Calculated properties

rock salt ZnO with Na on 16.7% of the cation sites and Y on 16.7% of the cation sites, stress-free, one quasi-random Zn32Na8Y8O48 cell; DFT-LDA (remark: not checked against measurements); lattice constant a: 4.379 Å